Computed values

V_Ga near the interface of SiO2 on polar GaN surfaces, depth 0.6 Å in GaN, interface 1 = Ga-polar (0001) GaN meeting SiO2, 3 N + 1 O nearest neighbours by r2SCAN (remark: one site in one model; shallow levels aren't counted; includes a wider rearrangement of the stack) → equilibrium trap charge state with the Fermi level at Ev of GaN 3 e, stable charge state at the CBM of GaN -2 e
interstitial H near the interface of HfO2 on GaN(0001), 1.1 Å into the amorphous HfO2 from interface 1, the Ga face, (0001), of GaN against HfO2, bonded to 1 O at charge +1, bonded to 1 Ga + 1 Hf at charge -1 by HISS (remark: one site in one model; shallow levels aren't counted; its depth differs with its charge) → equilibrium trap charge state with the Fermi level at Ev of GaN 1 e, stable charge state at the CBM of GaN -1 e
H-decorated V_O near the interface between Al2O3 and GaN(0001), Al2O3/GaN interface #2 (N-polar, (000-1)), 1.1 Å on the amorphous Al2O3 side by HSE06 (remark: one site in one model; shallow levels aren't counted; the passivant doesn't stay bonded at the defect; the defect moves or rebonds away from this site; includes a wider rearrangement of the stack; its depth differs with its charge) → equilibrium trap charge state with the Fermi level at Ev of GaN 3 e, stable charge state at the CBM of GaN 1 e
H-decorated V_O near the interface between Al2SiO5 and GaN(0001), Al2SiO5/GaN interface #1 (Ga-polar, (0001)), 0.8 Å on the amorphous Al2SiO5 side by HISS (remark: one site in one model; shallow levels aren't counted; the passivant doesn't stay bonded at the defect) → equilibrium trap charge state with the Fermi level at Ev of GaN 3 e, stable charge state at the CBM of GaN 1 e